clean AlAs(110), band of the bend of AsH bonded to three Al (the higher in wavenumber of 2 such; one mode per cell) at the reacting site after the step AsH2C(CH3)3(g) → AsHC(CH3)3* + H* (at two bonded surface atoms (bare Al and bare As)), A_cell = 1.4 nm²; rev-vdW-DF2 (remark: the product may have lower forms); harmonic frequency: 555 cm⁻¹
corundum (Al2O3), N_i, charge 0, C1 symmetry, local vibrational mode: the only one found about its light atoms, mainly a stretch of O-N; PBEsol at r2SCAN's lattice (remark: its lab check passed, but had no case like this); harmonic vibrational frequency: 1284 cm⁻¹